First-principles data

crystal, symmetry, system, functional, remark, result
Cd3K3OCl8, P1, far configuration, DFT-r2SCAN, -, net spin moment of the cell 1.999 μB; largest spin moment on one atom 0.728 μB
LuSi2NbO8, I-4, "V(Lu)^0 defect, 60-atom supercell", DFT-r2SCAN, -, net spin moment of the cell 3 μB; largest spin moment on one atom 0.279 μB
TlKRb2Br4, P2/m, "V(Rb)^0 defect (site 2 of 2), 32-atom supercell", r2SCAN+rVV10, -, net spin moment of the cell 0.943 μB; largest spin moment on one atom 0.064 μB
Sr2CaNAs, Imma, "S substituting for As, 1 in 6", DFT-PBEsol, doubtful, net spin moment of the cell 0.084 μB; largest spin moment on one atom 0.002 μB
W3Se2Te4, P3m1, "Ta(W) defect (site 2 of 3), 1-in-12 replacement", DFT-r2SCAN, doubtful, net spin moment of the cell 0.333 μB; largest spin moment on one atom 0.040 μB
YBaF5, P4/mmm, "V(Y)^0 defect, 28-atom supercell", DFT-PBEsol, -, net spin moment of the cell 3 μB; largest spin moment on one atom 0.229 μB
Te4O9, R-3, "Fe substituting for Te (6-fold site), 1 in 8", rev-vdW-DF2, "doubtful: the moment doesn't fit the electron count, so bands are partly filled on this k-mesh", net spin moment of the cell 2.242 μB; largest spin moment on one atom 2.145 μB
TeO2, Ima2, "N(O) defect (site 2 of 3), 1-in-32 replacement", MS1, -, net spin moment of the cell 1.007 μB; largest spin moment on one atom 0.193 μB
AsOF, Cc, "Ge substituting for As, 1 in 12", HLE17, -, net spin moment of the cell 1.003 μB
RuAsSe, P21, "C substituting for As (site 1 of 2), 1 in 12", r2SCAN+D3(BJ)-ATM, -, net spin moment of the cell 1 μB; largest spin moment on one atom 0.268 μB
Fr3K2AgSb2, R-3m, "neutral Sb-on-Ag antisite, 32-atom cell", DFT-PBEsol, "doubtful: the moment doesn't fit the electron count, so bands are partly filled on this k-mesh", net spin moment of the cell 1.256 μB; largest spin moment on one atom 0.141 μB
CsHSe, R3m, "Sb substituting for Se, 1 in 16", r2SCAN+D3(BJ), -, net spin moment of the cell 1 μB
CuSnBiSe3, P21/m, "neutral Cu-on-Sn antisite, 24-atom cell", DFT (LDA), doubtful, net spin moment of the cell 0.001 μB; largest spin moment on one atom 0.000 μB
TlRbS2O8, R32, "vanadium incorporated on the sulfur sublattice, 1-in-8 replacement", DFT-PBEsol, -, net spin moment of the cell 0.997 μB; largest spin moment on one atom 0.175 μB
Hg4SSe3, Pmn21, "As substituting for Se (site 1 of 2), 1 in 12", DFT-HSE06, doubtful, net spin moment of the cell 0.499 μB; largest spin moment on one atom 0.090 μB
Al3GaIn4P8, Cm, "V(In)^0 defect (site 3 of 3), 32-atom supercell", DFT-r2SCAN, doubtful, net spin moment of the cell 1 μB
β-HgS, F-43m, "Ti substituting for Hg, 1 in 27", DFT-r2SCAN, "doubtful: the moment doesn't fit the electron count, so bands are partly filled on this k-mesh", net spin moment of the cell 0.750 μB; largest spin moment on one atom 0.560 μB
Fe3Se4, R-3, "P(Se) defect (4-fold site), 1-in-16 replacement", DFT-PBEsol, -, net spin moment of the cell 15.71 μB; largest spin moment on one atom 1.507 μB
RbC, Pnma, "H(i)^0 defect, 32-atom supercell", DFT-PBEsol, -, net spin moment of the cell 1 μB; largest spin moment on one atom 0.135 μB
Ti4CrCN4, R-3m, "neutral H interstitial, 40-atom cell", DFT-HSE06, -, net spin moment of the cell 7.455 μB; largest spin moment on one atom 2.477 μB
Cr5KSe8, C2/m, "Se(i)^0 defect, 28-atom supercell", optPBE-vdW, -, net spin moment of the cell 30 μB; largest spin moment on one atom 3.024 μB
cubic double perovskite NbAlSr2O6, -, "Ga(Nb) defect, 1-in-4 replacement", DFT-PBEsol, "doubtful: the moment doesn't fit the electron count, so bands are partly filled on this k-mesh", net spin moment of the cell 1.257 μB; largest spin moment on one atom 0.102 μB
beta-GaS, -, "Cr(Ga) defect, 1-in-16 replacement", rev-vdW-DF2, -, net spin moment of the cell 2.992 μB; largest spin moment on one atom 2.778 μB
Ga4Se3S, P-6m2, "Cd substituting for Ga (site 2 of 4), 3.12% Cd", PBEsol+D3(BJ), doubtful, net spin moment of the cell 0.072 μB; largest spin moment on one atom 0.007 μB